First-principles data

| Compound | Space group | System | Theory | Density of states within about 0.4 eV of the Fermi energy [states/eV per atom] |
|---|---|---|---|---|
| Zr3N2 | #160 | point defect Va_N^0 (site 2 of 2), 35-atom host supercell | HSE12s | 0.473 |